Within r2SCAN+rVV10, LaCo2Ga2 (P4/nmm) is found to have a volume of 16.8 Å³/atom.
Within r2SCAN, tetragonal PtRh<sub>4</sub> (I4/m, #87) is found to have a volume of 14.0 Å³/atom.
tetragonal VNi<sub>5</sub>Cu<sub>2</sub> (I4/mmm, #139) (+1.2% isotropic strain within the (001) plane) was studied in MACE-MPA-0 (machine-learned potential), where its volume equals 11.5 Å³/atom.
orthorhombic CoPd<sub>4</sub>In (Cmmm, #65) was studied in PBEsol, where its volume equals 14.7 Å³/atom.
Within PET-MAD-S 1.6 (machine-learned potential), monoclinic BaSrTiS<sub>4</sub> (P2<sub>1</sub>/m, #11) is found to have a volume of 27.3 Å³/atom.
MgLa2CoCd (P4/mmm) was studied in r2SCAN, where its volume equals 27.3 Å³/atom.
PbCd2ZnSe4 (Pm) (Pm order with 46% unlike pairs) was studied in r2SCAN, where its volume equals 29.4 Å³/atom.
Within vdW-DF3-opt1, CaLaGaSn (Amm2) is found to have a volume of 28.3 Å³/atom.
trigonal ordered Ta<sub>0.5</sub>Nb<sub>0.5</sub>C (P-3m1, #164) (under 4 GPa pressure) was studied in MACE-MPA-0 (machine-learned potential), where its volume equals 13.0 Å³/atom.
Within r2SCAN, triclinic Li<sub>2</sub>HPSe<sub>4</sub> (P1, #1) is found to have a volume of 21.9 Å³/atom.
monoclinic TiNiAl<sub>6</sub> (C2, #5) was studied in HSE06, where its volume equals 14.9 Å³/atom.
monoclinic La<sub>4</sub>PdAuSn<sub>8</sub> (Cm, #8) was studied in MACE-MPA-0 (machine-learned potential), where its volume equals 27.8 Å³/atom.